Calculated properties

| compound | system | functional | remark | core-level C 1s binding energy (from the vacuum level of the adsorbate-free surface, calibrated to one measured line) [eV] |
|---|---|---|---|---|
| hydroxylated α-cristobalite SiO2(101) (single silanols, 4.9 OH/nm²) | C atom (in C12H31MoN4; bonded to 3 H and C; C-C 1.54 Å; one of 3 alike) of the adsorbed product of the step O-H* + Mo(NtBu)2(NMe2)2 → O-Mo(NtBu)(NHtBu)(NMe2)2*, at a coverage of 0.61/nm² | r2SCAN ΔSCF on r2SCAN+rVV10 geometries | its lab check passed, but had no case like this; the product may have lower forms | 290.76 |